Computed values

Compound & Space group & Functional & Remark & Magnetization M [Bohr magnetons per atom] \\
\hline
black arsenic & - & r²SCAN+rVV10 & - & 0.0 \\
tetragonal Na$_{2}$GeVO$_{5}$ & No. 129 & HSE06 hybrid DFT & - & 0.0 \\
orthorhombic LaIBr$_{2}$ & No. 63 & r²SCAN+rVV10 & - & 0.0 \\
PbBrF & P4/nmm & HSEsol & - & 0.0 \\
L21 Ni$_{2}$HfGa & - & DFT (PBE) & - & 0.0 \\
tetragonal PrMg$_{2}$Au$_{4}$ & No. 139 & r²SCAN+rVV10 & 4f moments left out & 0.0 \\
trigonal Ti$_{4}$B$_{2}$O$_{3}$ & No. 164 & DFT (PBE) & - & 0.0 \\
hexagonal FeCo$_{2}$Ir$_{2}$ & No. 194 & r2SCAN meta-GGA & - & 0.2 \\